Compound, Symmetry, Case, Method, Remark, Result
amorphous Ga-Zn oxide (Ga:Zn = 5:1), -, "O atom (bonded to 3 Ga at 1.80 to 2.09 Å), defect-free, quenched sample 2", r2SCAN with semicore states, such values missed their lab check; a learned potential made the glass, quadrupole coupling C_Q of ¹⁷O 6.05 MHz
gaseous [Zn(NMe2)2]2, -, -, PBE0-D3(BJ), -, shortest Zn-N distance (centre to ligand) 1.822 Å; longest Zn-N distance (centre to ligand) 2.013 Å; intrinsic atomic orbital charge on the central Zn 1.38 e; Bader charge on the central Zn 1.11 e; distance between the two central atoms 2.793 Å
a-Al₂O₃ (7.2 OH/nm²), -, "reaction O-H* + Mo(NtBu)2(NMe2)2 → O-Mo(NtBu)2(NMe2)* + HNMe2 (Mo(NtBu)2(NMe2)2 = bis(tert-butylimido)bis(dimethylamido)molybdenum) at a full inhibitor layer of ethanol (bound by EtOH + OH* → C2H5O* + H2O; 5.4 per nm²), 10 Pa gas pressure, 1.11 nm² cell", transition-state theory on rev-vdW-DF2//r2SCAN+rVV10, "not checked against measurements; a surface atom is drawn up, over an unknown barrier; an unconfirmed saddle; crowded by its periodic images; one patch of a glass that a learned potential made; the separated products may be too high; the slab has a lower form; with estimated vibrations", "log10 of the net rate per site in s⁻¹, ignoring competing reactions (150 °C) -30.3; log10 of the net rate per site in s⁻¹, ignoring competing reactions (250 °C) -25.6; log10 of the net rate per site in s⁻¹, ignoring competing reactions (350 °C) -22.4"
an isolated pair of neutral Mo and Ta atoms, -, "lowest electronic state found, classical scattering by the repulsive part of the potential, by centre-of-mass energy", scalar-relativistic PBE0, not checked against measurements, momentum-transfer cross section (at 100 eV) 4.61 Å²; momentum-transfer cross section (at 300 eV) 3.16 Å²; momentum-transfer cross section (at 1000 eV) 1.88 Å²; momentum-transfer cross section (at 3000 eV) 1.06 Å²
Ga + Ru system (two neutral atoms in free space), -, "collision: head-on, energy: CM frame, electronic state: lowest found", scalar-relativistic ωB97M-V, not checked against measurements, distance of closest approach (at 1000 eV) 0.615 Å; distance of closest approach (at 3000 eV) 0.4434 Å
"dissociative (e,2e) reaction of gas-phase HCOCl leading to neutral HCO and the Cl⁺ ion", -, -, ωB97M-V//ωB97X-D3(BJ), not checked against measurements, thermochemical threshold energy at 0 K 16.53 eV
amorphous phase of InGaZnO₄ (270 K/ps quench), -, "Zn atom (neighbours O at 1.90, 1.91, 1.99 and 2.22 Å; nearest metal Zn at 2.68 Å; 2.7 Å from the defect) at an O vacancy (charge +2; the missing O was bonded to 2 Ga and 1 Zn; nearest metals Ga at 2.1 Å, Ga at 2.7 Å, Zn at 2.7 Å, Ga at 3.4 Å and Zn at 3.9 Å)", HSE06 ΔSCF on r2SCAN geometries, "not checked against measurements; a learned potential made the glass; without the cell's charged background, about 0.2 eV higher per unit of positive charge", core-level Zn 2p binding-energy shift (relative to its element's mean in the defect-free film) 0.33 eV
Ge + Sb system (two neutral atoms in free space), -, "lowest-energy state found, classical scattering from the repulsive branch, as a function of c.m. collision energy", scalar-relativistic Hartree-Fock, not checked against measurements, momentum-transfer cross section (at 100 eV) 4.66 Å²; momentum-transfer cross section (at 300 eV) 2.97 Å²; momentum-transfer cross section (at 1000 eV) 1.67 Å²; momentum-transfer cross section (at 3000 eV) 0.868 Å²
F at the Σ5 symmetric tilt grain boundary on the (210) plane with [001] tilt axis in fcc Cu, -, 0.86 nm² per solute atom, RPBE, only its sign in r2SCAN was checked against measurements, Rice-Wang change in the work of separation per solute atom (negative if embrittling) (solute left where the cleavage finds it) -1.42 eV
zinc-blende AlP, F-43m, "interstitial Fe, with the pure elements as reservoirs", HSE06, a lower state may be missing; a hybrid suits this metal reservoir poorly; not checked against measurements, formation energy with Fermi level in mid gap 1.35 eV; most stable charge with Fermi level in mid gap 1 e; formation energy with Fermi level at valence band top (charge +2) -0.45 eV; formation energy with Fermi level at valence band top (charge +1) 0.21 eV; formation energy with Fermi level at valence band top (charge 0) 2.29 eV
"EtOH adsorbed on hydroxylated monoclinic HfO2(001), with 7.6 bridging OH per nm²", -, "molecular adsorbate, areal density 0.95 nm⁻²", r2SCAN+rVV10, -, net Bader charge on the adsorbate 0.02 e; vacuum level shift on adsorption -0.63 eV
C₂H₂ on Si-terminated TaSi₂(101̄2), -, -, rev-vdW-DF2, -, zero-point energy change on adsorption 0.11 eV; net Bader charge on the adsorbate -1.62 e; work function change on adsorption (one adsorbate per 1.53 nm²) -0.18 eV; highest harmonic wavenumber of the adsorbate 3018 cm-1
AlN, P6₃mc, "Al-site Fe at an IDB* on the (101̄0) plane, charge state 0", r2SCAN, not checked against measurements, "segregation energy (on the site nearest the fault plane, negative if bound) -0.021 eV"
atomic Br adsorbed on N-terminated ε-TaN(10-11), -, -, detailed balance with unit sticking on rev-vdW-DF2, this method missed its lab check on binding energies, log10 of the desorption rate constant in s⁻¹ (200 °C) -31.3; log10 of the desorption rate constant in s⁻¹ (300 °C) -23.4; log10 of the desorption rate constant in s⁻¹ (400 °C) -17.8
"EtCOOH adsorbed on bare Si(100), with buckled dimers (p(2×2))", -, "coverage 0.85 per nm², intact", r2SCAN+rVV10, -, net Bader charge on the adsorbate -1.30 e; vacuum level shift on adsorption -0.04 eV
Ga₂O₃, C2/m, "β-Ga2O3 type, a > c > b, monoclinic angle 104°, [100] tension, other stress components relaxed", r2SCAN, this method missed its lab check, ideal tensile strength (first peak of the true stress) 12.1 GPa; ratio of the ideal strength to the Young's modulus 0.073
cubic AsB, -, Ni_B defect, HSE06, a charge may not be stable; this method missed its lab check, lowest stable charge -2 e
β-N₄Si₃, -, "(Al_Si–C_N) defect complex, charge +1, spin 1/2, on the N site with 3 Si at a mean 1.73 Å, about C1 symmetry, nucleus: Si with 3 N at 1.71 to 1.73 Å and 1 C at 1.93 Å, 1.93 Å from the atom with the most spin, the higher in isotropic coupling's size of 2 such", PBEsol on HSE06 geometries, -, net spin on the atom (in its Voronoi cell) 0.004 electrons
"TiAl(110) (γ phase, Al termination) with Ag on one top-plane Al site", -, Miller indices in the 4-atom cell setting, RPBE on rescaled rev-vdW-DF2 geometries, the same calculation in rev-vdW-DF2 missed its lab check on pure metals, "substitution energy (Ag taken from solid Ag, Al returned to solid Al) 0.28 eV; segregation energy (from the like site 5.5 Å deep, negative if this site is favored) -0.68 eV"
4H-CSi, -, "Irᵢ defect, spin state with total moment 0 μB for defect charge +3 and 1 μB for defect charge +2", r2SCAN + one-dimensional multiphonon theory with HSE06 coupling, "one charge is never the lowest (negative U); the carrier changes its orbital on the way; from an extrapolated curve; other routes probably dominate; depends on where the coupling is taken; such values missed their lab check badly, and real capture can be far faster", direct multiphonon capture cross-section at 300 K (electron capture at charge +3) 2.5e-20 cm²
deprotonation of [MoO₂(H₂PO₄)₂(H₂O)₂] to [MoO₂(H₂PO₄)₂(OH)(H₂O)]⁻ and H⁺ in aqueous solution, -, "ligand, in any protonation state: phosphate", ωB97M-V/C-PCM//B3LYP-D4 with no outer waters and a literature proton hydration energy, the same calculation in ωB97M-V/SMD missed its lab check, pKa at 25 °C -8.5
0.25 ML O(fcc)/Ir(111)-(2×2), -, "C atom (bonded to H, 2 C and Ru; one of 9 alike) of intact adsorbed RuCp2, areal coverage of 0.98 per square nanometer", r2SCAN ΔSCF on r2SCAN+rVV10 geometries, "its lab check passed, but had no case like this; partly dissociated, with a bond stretched by over 18%; the hole is probably overscreened in this small cell", "core-level C 1s binding energy (from the Fermi level, calibrated to one measured line) 285.17 eV"
MoOCl₂(ads) → MoCl₂(ads) + O(ads) on Si-terminated Mo₃Si(110), -, -, RPBE//rev-vdW-DF2, -, activation barrier from the adsorbed reactant 0.38 eV
the gas-phase dissociative electron attachment e⁻ + dmae → (CH3)2NCH2CH2 + O⁻, -, parent molecule: 2-dimethylaminoethoxyl radical, ωB97M-V//ωB97X-D3(BJ), not checked against measurements, thermochemical threshold energy at 0 K 2.58 eV
the aqueous equilibrium [SnCl2(H2O)2] + Cl⁻ ⇌ [SnCl3]⁻ + 2 H2O, -, -, ωB97M-V/SMD//B3LYP-D4 with 12 explicit outer waters plus a DLPNO-CCSD(T) correction found without them, the same calculation in ωB97M-V/SMD missed its lab check; the method's mean absolute error on like measurements is 2.3 log units, log10 of the binding constant at 25 °C 4.0
aqueous cleavage of the Si-Si bond of Si(OSiH3)2(SiH3)-SiH3 (a cluster model of silicon under its native oxide) by HF, -, "explicit solvation by 3 further H2O, 1 mol dm⁻³ etchant, by an associative mechanism", PBE0-D3(BJ)/SMD//B3LYP-D4, this method missed its lab check, "Gibbs energy barrier at 25 °C (largest rise from the reactants or any minimum reached first) 83.8 kJ/mol; log10 of the Eyring rate per bond in s⁻¹ (25 °C, 1 mol/L of etchant) -1.9"
gas-phase dissociative ionization e⁻ + PtMe2 → PtMe + CH3⁺ + 2 e⁻, -, -, CCSD(T)//ωB97X-D3(BJ), "not checked against measurements; includes a large, rough spin-orbit shift", thermochemical threshold energy at 0 K 12.59 eV
uncharged aqueous species [Y(OH)₃(H₂O)₄], -, "capped octahedral, singlet", B3LYP-D4/C-PCM with 12 explicit outer waters, -, mean bond length from Y to hydroxide 2.272 Å; mean bond length from Y to water 2.457 Å; mean number of hydrogen bonds donated to the outer waters 9; mean number of hydrogen bonds accepted from the outer waters 7.5
CHCHCHCHCCHCHCH* → CHCHCHCHC* + CHCHCH* on Al-terminated θ-CuAl₂(001), -, -, r2SCAN+rVV10//rev-vdW-DF2, not checked against measurements, reaction energy (each species adsorbed separately) 0.13 eV
Hf(NH₂)I₂(ads) → Hf(NH₂)I(ads) + I(ads) on HfN(100) with mixed Hf/N termination, -, -, RPBE//rev-vdW-DF2, this method puts whole depositions too far uphill; the program warned about an electronic state, reaction energy (each species adsorbed separately) -0.24 eV
bcc W, -, "W-vacancy-assisted migration of W-site In, path: the lowest for long-range travel", PBEsol, -, migration barrier 2.06 eV
Lu2AlSi2, Immm, "r2SCAN structure, axes a < b < c", r2SCAN + SOC, -, ballistic conductance per area (across the (111) plane) 0.518 ×10¹⁵ S/m²